Computed values

formula, case, theory, remark, "EB(Co 2p3/2) (EF = 0, calibrated to one experimental line) [eV]"
bare Co(0001), "surface Co atom (bonded to 9 Co, and to Al of the adsorbate; 0.1 Å above the adsorbate-free surface's top heavy atom; one of 2 alike) beside intact adsorbed AlEt3, coverage 1.19 per nm²", RPBE ΔSCF on r²SCAN+rVV10 geometries, "its lab check passed, but had no case like this; partly dissociated, with a bond stretched by over 18%; its calibration, in a metal, may not carry over; at best metastable, as a reacted form is lower; about the mean of a spin-split line", 778.16
bare CoSi2(111) slab whose topmost trilayer is Si–Co–Si, "surface Co atom (bonded to 7 Si, and to Sn of the adsorbate; 0.5 Å below the adsorbate-free surface's top heavy atom) beside reacted SnCl4 (split into Cl2Sn (on Co and Si) and 2 × Cl (on Co and Si)), coverage 0.91 per nm²", r²SCAN ΔSCF on r²SCAN+rVV10 geometries, "its lab check passed, but had no case like this; its calibration, in a metal, may not carry over; other products may be lower", 778.80